Crystal; Symmetry; Method; Result
InSiTe3; P-31m; DFT-HSE06; "computed widest gap near the Fermi level 0.973 eV; computed gap between filled and empty levels 0.973 eV"
Y5BiSc2O12; P1; SevenNet-0 (machine-learned potential); "transverse speed of sound in a polycrystal 3.177 km/s; elastic Debye temperature 432.4 K"